compound  space group  case  measured  functional  compression modulus [GPa]
Al5Nb  P6322  -  -  r2SCAN  116
AlInN6Sc4  C2/m  -  -  PBE  196
cubic BaO3Ti  -  -  bulk modulus 200 GPa (cubic perovskite)  r2SCAN  179
BaHfO6SnSr  P4/nmm  -  -  PBEsol  165
Ge2HfTi  Pmn21  -  -  PET-OMAD-S (machine-learned potential)  128
GaIn3SSe3  P3m1  -  -  MACE-MPA-0+D3(BJ) (machine-learned potential)  35
Cd2ZnS2Se  P3m1  -  -  PET-OMAD-S (machine-learned potential)  60
LaIn2N3  P-3m1  -  -  PBE  136
BiCa2NbO6  Amm2  -  -  SevenNet-0 (machine-learned potential)  43
B20 CoGe  P213  -  -  PBE  140
Al2AsBi  P3m1  using the Al2AsSb cell parameters  -  PET-MAD-S 1.6 (machine-learned potential)  65
MoNa2O6Sn  R-3  -  -  PET-MAD-S 1.6+D3(BJ) (machine-learned potential)  154